First-principles data

LaMg2Pd (Cmcm) was studied in r²SCAN, where its intrinsic resistivity at 300 K equals 42.0 uOhm cm.
tetragonal HfMn2Si2 (I4/mmm) was studied in PBEsol, where its intrinsic resistivity at 300 K equals 15.0 uOhm cm.
Within r²SCAN, hexagonal CaBi (P6_3/mmc) is found to have an intrinsic resistivity at 300 K of 38.0 uOhm cm.
Within r²SCAN, alpha-PdBi2 (C2/m) is found to have an intrinsic resistivity at 300 K of 29.0 uOhm cm.
Within r²SCAN, hexagonal ThPtGa (P-62m) is found to have an intrinsic resistivity at 300 K of 44.0 uOhm cm.
Within r²SCAN, orthorhombic ZrIrSi (Pnma) is found to have an intrinsic resistivity at 300 K of 98.0 uOhm cm.
Within PBEsol, Co4Ni (I4/m) is found to have an intrinsic resistivity at 300 K of 2.2 uOhm cm.
Within r²SCAN, 312 MAX phase Ti3SnC2 is found to have an intrinsic resistivity at 300 K of 15.0 uOhm cm.